N on O's site next to N on O's site in monoclinic HfO2 in P21/c (charge +1, spin 1/2, on the O site with 3 Hf at a mean 2.08 Å and the O site with 3 Hf at a mean 2.08 Å, about C1 symmetry, nucleus: Hf with 5 O at 2.09 to 2.17 Å and 2 N at 2.10 to 2.19 Å, 2.1 Å from the atom with the most spin) was studied in PBEsol on HSE06 geometries, where its Voronoi atomic spin population ρ equals 0.005 electrons.
Within PBEsol on HSE06 geometries, Au on Si's site next to N on Si's site in diamond cubic Si in Fd-3m (charge -1, spin 1/2, about Cs symmetry, nucleus: Si with 4 Si at 2.36 Å, 5.87 Å from the atom with the most spin, mean of 2 alike) is found to have a Voronoi atomic spin population ρ of 0.015 electrons.